Calculated properties

With HSE06, we obtain for Zn on B's site in BN (F-43m) (charge 0, spin 1/2, about C3v symmetry, nucleus: N with 3 B at 1.53 Å and 1 Zn at 1.86 Å, with the most spin) a ¹⁴N principal hyperfine coupling constant (smallest in magnitude) of -5.39 MHz, a ¹⁴N principal hyperfine coupling constant (middle by magnitude) of -5.39 MHz, a largest-magnitude principal value of the ¹⁴N hyperfine tensor of 63.6 MHz and a core contribution to A_iso(¹⁴N) of -23.2 MHz.